Calculated properties

formula  symmetry  system  theory  remark  result
ordered GeSe$_{0.75}$S$_{0.25}$  P$\bar{1}$  Mo atom occupying a Ge lattice site, ordered alloy, host site 2i (neighbors: 1 × S, 2 × Se, ⟨d⟩ = 2.53 Å)  DD-RSH-CAM  less sure for a partly filled d or f shell; a charge may not be stable  transition level above valence band (-1/-2) 1.35 eV; transition level below conduction band (-1/-2) 0.07 eV
interstitial N at the 52.2° Σ75 asymmetric GB in bcc Mo with (3 $\bar{4}$ 0)/(2 $\bar{1}$1 10) planes  -  site 133 of 147, sorted from most to least stable with an ML potential, 0.67 solute atoms nm⁻²  r2SCAN + Landauer transport  this method missed its lab check on pure metals' clean boundaries  specific resistance added to the clean boundary's 0.013 fΩ m²; specific resistance 0.957 fΩ m²; mean electron reflection probability (incident from the (3 -4 0) grain) 53.4 %; mean electron reflection probability (incident from the (2 -11 10) grain) 52.6 %; Landauer conductance per area 0.5535 ×10¹⁵ S/m²